DFT results

* Pd6NiBi [P4/mmm]: LDA density of states within about 0.2 eV of the Fermi level 1.465 states/eV per atom, spin polarisation near the Fermi level -43.52 %, largest spin moment on one atom 0.686 μB
* Au3Ag7 [C2/m]: PET-OMAD-S (machine-learned potential) bulk modulus 125 GPa
* Li4Ba2SrCaP4 [C2/m], -1.5% [100] uniaxial strain: GGA-PBEsol volume 22.2 Å³/atom
* Cr2AgS4 [Fd-3m], ↑↑↓↓ spin order: AM05 net magnetic moment 0.00 μB/atom
* CoF3 (cobalt(III) fluoride) [Pm-3m]: PBEsol+SOC net magnetic moment 0.74 μB/atom
* HfPdAgAl [F-43m]: MS-PBEl density of states within about 0.2 eV of the Fermi level 0.390 states/eV per atom, mean Fermi velocity 5.409 10⁵ m/s
* MnPd5Sb [P4/mmm]: r²SCAN density of states within about 0.2 eV of the Fermi level 0.289 states/eV per atom, spin polarisation near the Fermi level 34.78 %, shear modulus (Hill average) 55.52 GPa, Young's modulus (Hill average) 148.1 GPa, elastic constant C11 198.1 GPa, elastic constant C12 112.1 GPa
* Ta2Si [I4/mcm], +1.6% uniaxial strain along [100]: r2SCAN+SOC density of states within about 0.2 eV of the Fermi level 0.402 states/eV per atom
* Cu6CoNi [P-6m2]: rev-vdW-DF2 (remark: doubtful: it includes the strain energy of another functional's geometry) formation energy 0.05 eV/atom
* Ti4CdSb [P-6m2]: GGA-PBEsol density of states within about 0.2 eV of the Fermi level 0.997 states/eV per atom
* C2As2O6S2 [C2/c], at 6 gigapascals: rVV10 (remark: without LO-TO splitting) highest zone-center phonon frequency 1541 cm-1
* Y6AgIn5 [Cmmm]: GGA-PBEsol volume 25.2 Å³/atom
* BeZn4Te5 [I-4]: v2-sregTM mean electron effective mass 0.14 m_e
* Pb2SnZnS4 [P4/mmm]: GGA-PBEsol volume 23.3 Å³/atom
* Ba3Zn2Sn4 [C2/m], (001) in-plane biaxial strain of +2%, no out-of-plane cell relaxation: HSE calculated band gap 0.00 eV
* CsRbK2Sr4Bi4 [I4mm], -1.6% biaxial strain in the (001) plane: r²SCAN median energy of the optical transitions 3.353 eV, energy relative to the unstrained cell 1.928 meV/atom, mean in-plane stress, positive in tension -0.386 GPa
* Mn3FeSn2F12 [C2]: GGA-PBEsol formation energy -2.14 eV/atom
* InAl3P2As2 [Cmm2]: DD-RSH-CAM calculated band gap 2.00 eV
* Pt2NiCu2Al5 [Cm]: HSEsol density of states within about 0.2 eV of the Fermi level 0.222 states/eV per atom
* Hf2IrSi2 [C2/m], at 8 GPa: MACE-MPA-0 (machine-learned potential) volume 15.9 Å³/atom
* InBNP [C2/m]: r²SCAN hole mass (harmonic mean over directions) 0.420 m_e
* TiMoHfO9 [P4mm], on the lattice of TiMoIrO9: r²SCAN mean distance to the nearest neighbour 1.860 Å, mean distance from the Hf site to its 6 nearest neighbours 2.009 Å
* Tl2NbBr2I4 [I4/mmm]: rVV10 (remark: doubtful: it includes the strain energy of another functional's geometry) formation energy -0.95 eV/atom
* As2SO2 [C2]: HSE06+D3 mean electron effective mass 0.82 m_e